## adsorbate-free Mo(110), surface Mo atom (bonded to 10 Mo, and to 2 Si of the adsorbate; 0.2 Å above the adsorbate-free surface's top heavy atom) beside the adsorbed product of the step Si2H6 → SiH3* + SiH3*, θ = 0.89 nm⁻²
PBEsol ΔSCF on r2SCAN+rVV10 geometries results
remark: its lab check passed, but had no case like this; the product may have lower forms
Fermi-referenced Mo 3d5/2 XPS binding energy calibrated to a single measured peak: 227.70 eV
ΔBE(Mo 3d5/2) vs. the substrate peak: -0.20 eV

## Mo(110)/a-SiO2/Mo(110) stack with 1.8 extra O atoms per nm², mean line of the regular Mo atoms inside the electrode in a stack
LAK ΔSCF on r2SCAN geometries results
remark: one small model of the interface; the stack has a lower, rebuilt form
XPS binding energy of Mo 3d5/2 with respect to the Fermi level, calibrated to a single experimental line: 228.12 eV